formula	symmetry	system	theory	remark	specific surface energy [J m-2]
Sr7Bi2Sn23O32	P1	(100) surface	r²SCAN	may be polar	0.4
Cu2O	Cccm	(010) surface	r2SCAN+U+rVV10	-	0.6
BeSiAs2	P21	(101) surface	r²SCAN	-	0.8
LiMgMnIn14As16	C2	(110) surface	r²SCAN	-	0.6
Li₄Ru₆Ga₂Al₅ (001) surface	I4/mmm	-	r²SCAN	-	0.5
KBaHfWO₅N (010) surface	Imm2	-	r²SCAN	-	1.3
HfTi₂N₃ (100) surface	Cmmm	-	r²SCAN	-	1.5
zinc silicon phosphide (210) surface	Pna2₁	-	r²SCAN	may be polar	0.9
Y2CdGa3Ge	P21/m	(11-3) surface	r²SCAN	-	0.8
ScCu (130) surface	Cmcm	-	r²SCAN	-	1.4
SrTaO3	Pnma	(001) surface	r²SCAN	-	1.3
Sr4As2O	I4/mmm	(001) surface	r²SCAN	-	0.6
CaMnTeO₆ (0001) surface	P312	-	r2SCAN+U	-	1.0
EuSc₂₂HfTe₁₂S₂₄ (101) surface	Pmm2	-	r2SCAN+rVV10	-	0.6
discandium carbide (111) surface	Fd-3m	-	r²SCAN	-	1.7
Pt₂ZrAl (10-16) surface	P6₃/mmc	-	GGA-PBEsol	-	2.1
Pb₂Ac₂O₇ (110) surface	Fd-3m	-	r2SCAN+rVV10	-	1.4
Nb₅Co (101) surface	Cmmm	treated as non-magnetic	r²SCAN	-	2.5
InSnF7	P21	(001) surface	r2SCAN+rVV10	-	0.3
MgRhSn₂ (11-2) surface	P2₁/c	-	r²SCAN	-	0.6
Sc₄InN₅ (310) surface	I4/m	-	r²SCAN	-	1.2
Y₂₃Fe₈SbO₄₈ (010) surface	P1	-	r2SCAN+U	-	0.9
Sr₂Ca₂GeTe₂ (110) surface	Fdd2	-	r2SCAN+rVV10	perhaps lowered by a distortion	0.7
CuMg₂GaSe₄ (102) surface	I-42m	-	r²SCAN	-	0.5